{"formula": "m-ZrO₂ (110) slab in vacuum (P21/c, 8 cation layers)", "case": "1 NH₃(ads) per side per cell, cell area 39 Å²", "xc": "r²SCAN+rVV10", "remark": "not checked against measurements; sensitive to the arrangement of H; the k-mesh can miss a band edge", "ionization energy averaged over both surfaces [eV]": 4.84, "E_vac − E_CBM averaged over both faces [eV]": 0.62, "calculated energy band gap (counting any surface states) [eV]": 4.2}